With TASK, we obtain for orthorhombic Mg2NbSb3 (Cmcm, orthorhombic) (remark: doubtful) a n(589 nm) of 2.933.
Calculations on a (100)-oriented tetragonal BaIrNiSi2 surface (I-4m2, tetragonal) (6.0 Å film) with r2SCAN+rVV10 yield a γ_surf of 1.41 J/m².
With r2SCAN meta-GGA, we obtain for a (010)-oriented orthorhombic Ca2SnSe4 surface (Pbam, orthorhombic) (5.8 Å film) an ionization potential (IP) of 5.36 eV.
With GGA-PBEsol, we obtain for SrEuCa12 (R-3) a D(E) averaged from about 0.4 eV below to about 0.4 eV above EF of 1.610 states/eV per atom, an electron spin polarization in an energy window around EF of 16.18 %, a maximum atom-resolved spin moment of 7.135 μ_B and an E_mix (ref. EuCa6 and SrCa6, both R-3) of 2.095 meV/atom.
With r2SCAN-L, we obtain for trigonal Mg3Au (P31m, trigonal) a D(E) averaged from about 0.4 eV below to about 0.4 eV above EF of 0.289 states/eV per atom.
Calculations on orthorhombic TaWMo2Se8 (Imm2, orthorhombic) with HSE06+D3(BJ) yield a D(E) averaged from about 0.4 eV below to about 0.4 eV above EF of 0.185 states/eV per atom.
With HSE12, we obtain for a neutral lanthanum-on-gold antisite (La_Au) in monoclinic LaAuO3 (P2_1/m, monoclinic) (30-atom cell) a calculated largest energy gap near the Fermi level of 4.065 eV and a calculated electronic gap between occupied and empty levels of 4.065 eV.
With r2SCAN meta-GGA, we obtain for In substituting for Ta in C15 TaV2 (Fd-3m) (1 in 8) a D(E) averaged from about 0.4 eV below to about 0.4 eV above EF of 1.016 states/eV per atom.